Computed values

Within PBE, ZrRh2Te (P4/nmm) is found to have an enthalpy of formation of -0.5 eV per atom.